{"compound": "Mg5Y", "space_group": "R32", "system": "neutral C interstitial, 24-atom cell, Mg-rich", "method": "DFT-PBEsol", "formation enthalpy [eV]": 0.64}
{"compound": "Zr2Sn", "space_group": "I4/mcm, tetragonal", "system": "B_i^0, Zr-rich environment, 24 atoms per supercell", "method": "BLYP", "remark": "doubtful: it includes the strain energy of another functional's geometry", "formation enthalpy [eV]": 1.10}
{"compound": "Ga4P3As", "space_group": "P2221", "system": "neutral Ga vacancy (next to 1 As and 3 P), 32-atom cell, from the pure elements", "method": "DFT-HSE06", "remark": "doubtful: it includes the strain energy of another functional's geometry", "formation enthalpy [eV]": 4.91}
{"compound": "Mg3Y3PtPd2", "space_group": "P31m, trigonal", "system": "Pt_Y^0, 54-atom supercell, elemental reference states", "method": "DFT-HSE06", "remark": "doubtful: it includes the strain energy of another functional's geometry", "formation enthalpy [eV]": 0.87}
{"compound": "PdNb2Se6", "space_group": "C2/m", "system": "neutral Se vacancy (site 3 of 3), 27-atom cell, from the pure elements", "method": "r2SCAN+rVV10", "formation enthalpy [eV]": 1.85}
{"compound": "In3Se2S2", "space_group": "R3m, rhombohedral", "system": "Vac_S^0 (site 1 of 2), 28-atom supercell, elemental reference states", "method": "DFT-r2SCAN", "formation enthalpy [eV]": 1.40}
{"compound": "BeCdGe2As4", "space_group": "I-4, tetragonal", "system": "Ge_As^0, 32-atom supercell, elemental reference states", "method": "DFT-PBEsol", "formation enthalpy [eV]": 0.77}
{"compound": "Y8As3PS3", "space_group": "R-3m, rhombohedral", "system": "H_i^0, 30-atom supercell, elemental reference states", "method": "DFT (LDA)", "remark": "doubtful: it includes the strain energy of another functional's geometry", "formation enthalpy [eV]": -0.84}
{"compound": "NaTlSbCl6", "space_group": "P312, trigonal", "system": "Tl_i^0, 27-atom supercell, elemental reference states", "method": "r2SCAN-L", "remark": "doubtful: it includes the strain energy of another functional's geometry", "formation enthalpy [eV]": -2.09}
{"compound": "VAgAl2", "space_group": "P4/mmm", "system": "neutral Al-on-Ag antisite, 32-atom cell, from the pure elements", "method": "SevenNet-0 (machine-learned potential)", "formation enthalpy [eV]": 0.21}
{"compound": "Ba2Pt3PdZn4", "space_group": "P-4m2, tetragonal", "system": "Vac_Zn^0 (site 3 of 3), 30-atom supercell, elemental reference states", "method": "DFT-PBEsol", "formation enthalpy [eV]": 1.23}
{"compound": "ordered Sn0.0625Ge0.5625Si0.375", "space_group": "R3m, rhombohedral", "system": "Vac_Ge^0 (site 7 of 9), 48-atom supercell, elemental reference states", "method": "optB86b-vdW", "remark": "doubtful: it includes the strain energy of another functional's geometry", "formation enthalpy [eV]": 1.74}
{"compound": "RhPtGe", "space_group": "F-43m", "system": "neutral Pt vacancy, 24-atom cell, from the pure elements", "method": "DFT (LDA)", "remark": "doubtful: it includes the strain energy of another functional's geometry", "formation enthalpy [eV]": 1.83}
{"compound": "SrLaCoH6", "space_group": "F-43m, cubic", "system": "Vac_La^0, 36-atom supercell, elemental reference states", "method": "r2SCAN-L", "remark": "doubtful: it includes the strain energy of another functional's geometry", "formation enthalpy [eV]": 1.89}
{"compound": "NbTeBr3", "space_group": "P2/c, monoclinic", "system": "Vac_Br^0 (site 1 of 3), 40-atom supercell, elemental reference states", "method": "DFT-PBEsol", "remark": "doubtful: it includes the strain energy of another functional's geometry", "formation enthalpy [eV]": 2.54}
{"compound": "Sr8Pd5Au", "space_group": "I-4, tetragonal", "system": "Au_i^0, 28-atom supercell, elemental reference states", "method": "DFT-HSE06", "remark": "doubtful: it includes the strain energy of another functional's geometry", "formation enthalpy [eV]": -0.35}